With PBEsol, we obtain for TiBi4 in #124 a volume per atom of 28.1 Å^3/atom. Calculations on MnPt5P in #123 with LDA yield a volume per atom of 14.5 Å^3/atom. With PBEsol, we obtain for Y4CoNi2Ga in #25 a volume per atom of 20.1 Å^3/atom. With PET-OMat-S (machine-learned potential), we obtain for Sc4Ag2CuAl in #166 a volume per atom of 19.4 Å^3/atom.